SOGGA gives BaAg2 (P6/mmm) a density of states within about 0.4 eV of the Fermi energy of 0.442 states/eV per atom.
N12 gives AuAg4Sb (P2/m) a density of states within about 0.4 eV of the Fermi energy of 0.283 states/eV per atom.
HSE12s predicts that YCoGe (P4/nmm) has a density of states within about 0.4 eV of the Fermi energy of 0.280 states/eV per atom.
HSE12s+SOC gives PtTiNb2S8 (P3m1) (+2.4% biaxial strain in the (0001) plane, other dimensions held) a density of states within about 0.4 eV of the Fermi energy of 0.336 states/eV per atom.
r2SCAN meta-GGA predicts that Mg3TaNb2N6 (C2/m) has a density of states within about 0.4 eV of the Fermi energy of 0.324 states/eV per atom and an E_mix (ref. MgTaN2 and MgNbN2, both R-3m) of -5.169 meV atom⁻¹.
DFT-LDA predicts that Sc3ZnAlIn (I4/mmm) has a density of states within about 0.4 eV of the Fermi energy of 0.667 states/eV per atom.
r2SCAN meta-GGA gives CaPd2As4 (I4/mmm) a density of states within about 0.4 eV of the Fermi energy of 0.289 states/eV per atom and a Γ-point frequency of the computational cell's topmost phonon branch of 285.6 cm^-1.
DFT (PBEsol) gives FeCo3B2 (Fmm2) a density of states within about 0.4 eV of the Fermi energy of 0.965 states/eV per atom, a degree of spin polarisation around E_F of -44.82 %, a Γ-point frequency of the computational cell's topmost phonon branch of 555.3 cm^-1 and a maximum site-projected spin moment of 1.912 Bohr magnetons.